TiTa2CN2 (P3m1); PBEsol; density of states N(E) averaged over approximately EF ± 0.2 eV: 0.546 states/eV per atom; spin polarization near the Fermi level: 6.52 %; maximum local spin moment: 0.312 Bohr magnetons
CaMn2Sn2 (I4/mmm), on the lattice of BaMn2Sn2; PBEsol+SOC; net magnetic moment μ: 0.0 μB per atom